Simulation summary

DD-r²SCAN predicts that Mg on Zn's site next to a vacancy of In in InGaZnO4 (P2/m) (with its cations ordered, on the In site with 6 O neighbours at a mean 2.19 Å, net spin 1 μB at charge -2 and 0 μB at charge -3) (remark: the same atoms are lower as another defect; the pair isn't bound at some charges; such values missed their lab check) has a vertical PL energy, conduction band electron captured by the defect at q = -2 of 0.57 eV, a vertical photoionisation energy for electron release from charge state -3 of 3.15 eV, a vertical emission energy for radiative hole capture at charge state -3 of 0.93 eV and a vertical optical ionization energy, hole to the valence band, initial charge state -2 of 3.51 eV.
HSE06 predicts that a S–vacancy defect pair (S_O–V_Ga) in beta-gallium(III) oxide (C2/m, #12) (with the Ga site 4-coordinated by O (⟨d⟩ = 1.84 Å) and the O site 3-coordinated by Ga (⟨d⟩ = 1.87 Å), net spin moment 1 μ_B at q = 0, 0 μ_B at q = -1) (remark: the same atoms are lower as another defect; the host also self-traps holes; such energies were too low in their lab check) has a vertical emission energy for radiative hole capture at charge state -1 of 1.75 eV.
r2SCAN predicts that a Mg–P defect pair (Mg_Si–P_C) in 4H-silicon carbide (on the quasi-cubic site of C and the quasi-cubic site of Si, net spin 3 μB at charge +2 and 2 μB at charge +1) (remark: the spin is unsure; one charge would lose its carrier to a band; such energies were too low in their lab check) has a vertical PL energy, conduction band electron captured by the defect at q = +2 of 2.57 eV.
r2SCAN gives Rh on In's site in bixbyite In2O3 (Ia-3) (on the In site with 6 O neighbours at a mean 2.18 Å, net spin 1 μB at charge +1 and 0 μB at charge 0) (remark: the host also self-traps holes; such energies were too low in their lab check) a vertical emission energy for radiative hole capture at charge state 0 of 0.41 eV and a vertical optical ionization energy, hole to the valence band, initial charge state +1 of 1.56 eV.
HSE06 gives a Sn-vacancy complex (Sn_C–V_C) in diamond (carbon) (total magnetization (μB): 1 for q = +1, 2 for q = 0) (remark: such energies were too low in their lab check) a vertical PL energy, conduction band electron captured by the defect at q = +1 of 4.59 eV, a vertical photoionisation energy for electron release from charge state 0 of 4.69 eV, a vertical emission energy for radiative hole capture at charge state 0 of 0.61 eV and a vertical optical ionization energy, hole to the valence band, initial charge state +1 of 0.70 eV.
DD-r²SCAN predicts that interstitial Ta in alpha-Al2O3 (R-3c) (net spin 2 μB at charge -1 and 1 μB at charge -2, in a metastable form at charge -2) (remark: one charge is never the lowest (negative U); the spin is unsure; such values missed their lab check) has a vertical PL energy, conduction band electron captured by the defect at q = -1 of 0.70 eV, a vertical photoionisation energy for electron release from charge state -2 of 3.03 eV, a vertical emission energy for radiative hole capture at charge state -2 of 7.12 eV and a vertical optical ionization energy, hole to the valence band, initial charge state -1 of 9.45 eV.
HISS gives Rh on Hf's site in HfZrO4 (Pc) (net spin 2 μB at charge +1 and 1 μB at charge 0) (remark: such values missed their lab check) a vertical PL energy, conduction band electron captured by the defect at q = +1 of 4.05 eV and a vertical photoionisation energy for electron release from charge state 0 of 6.19 eV.
HISS gives the Ga vacancy in 3C-gallium(III) phosphide (total magnetization (μB): 3 for q = 0, 2 for q = -1) (remark: the spin is unsure; such values missed their lab check) a vertical PL energy, conduction band electron captured by the defect at q = 0 of 1.43 eV, a vertical photoionisation energy for electron release from charge state -1 of 2.09 eV, a vertical emission energy for radiative hole capture at charge state -1 of 0.46 eV and a vertical optical ionization energy, hole to the valence band, initial charge state 0 of 1.12 eV.
HISS gives a Re-on-Ti substitution in rutile titania (total magnetization (μB): 3 for q = 0, 4 for q = -1) (remark: the spin is unsure; depends on the cell's size; the host also self-traps holes; such values missed their lab check) a vertical emission energy for radiative hole capture at charge state -1 of 2.31 eV.
HSE06 predicts that a Pt-on-Zr substitution in monoclinic zirconium dioxide (total magnetization (μB): 0 for q = 0, 1 for q = -1) (remark: one charge is never the lowest (negative U); such energies were too low in their lab check) has a vertical PL energy, conduction band electron captured by the defect at q = 0 of 0.56 eV and a vertical photoionisation energy for electron release from charge state -1 of 3.46 eV.
r2SCAN predicts that an Al–Sn defect pair (Al_Si–Sn_Si) in alpha-quartz silicon dioxide (P3221, #154) (M_tot = 2 μ_B at q = +1, M_tot = 1 μ_B at q = 0, metastable state at q = 0) (remark: one charge would lose its carrier to a band; depends on the cell's size; such energies were too low in their lab check) has a vertical PL energy, conduction band electron captured by the defect at q = +1 of 6.37 eV and a vertical optical ionization energy, hole to the valence band, initial charge state +1 of 0.24 eV.
HISS gives a Pd-on-Al substitution in wurtzite aluminum nitride (P63mc, #186) (total magnetization (μB): 3 for q = 0, 2 for q = -1) (remark: such values missed their lab check) a vertical PL energy, conduction band electron captured by the defect at q = 0 of 3.20 eV, a vertical photoionisation energy for electron release from charge state -1 of 4.43 eV, a vertical emission energy for radiative hole capture at charge state -1 of 2.18 eV and a vertical optical ionization energy, hole to the valence band, initial charge state 0 of 3.42 eV.